## La-Rh compound La2Rh in R-3m
DFT-PBEsol results
remark: doubtful: it relaxed to a cell whose proportions differ from the given one's by over 8%
bulk modulus B: 28 GPa

## Sc-Ir-Ga compound ScIrGa2 in P21/m
PET-OMAD-S (machine-learned potential) results
bulk modulus B: 120 GPa

## Sr2OPo in P4/nmm
PET-MAD-S 1.6+D3(BJ) (machine-learned potential) results
bulk modulus B: 49 GPa

## Ba2SnGeO6 in P21
SevenNet-0+D3(BJ) (machine-learned potential) results
bulk modulus B: 53 GPa

## Ti-Ta-Mo compound TiTa2Mo6 in P-31m
EAM (force field) results
bulk modulus B: 223 GPa

## FeCo4Al5 in P4/mmm
SevenNet-0 (machine-learned potential) results
bulk modulus B: 188 GPa

## Bi2Te2O in C2/m
SevenNet-l3i5+D3(BJ) (machine-learned potential) results
bulk modulus B: 46 GPa

## V-Au compound V2Au in C2/m
MACE-MPA-0 (machine-learned potential) results
bulk modulus B: 146 GPa

## Cd2Zn3S4Se in Imm2
MACE-MPA-0+D3(BJ) (machine-learned potential) results
bulk modulus B: 67 GPa

## scandium rhodium nickel silicide (Sc3RhNi2Si3) in Amm2
PET-OMat-S (machine-learned potential) results
bulk modulus B: 136 GPa

## Co-Pd-Ni compound Co2PdNi in I-4m2
DFT-PBEsol results
bulk modulus B: 222 GPa

## francium yttrium lutetium sulfide (Fr3YLu2S6) in C2/m
HISS results
bulk modulus B: 48 GPa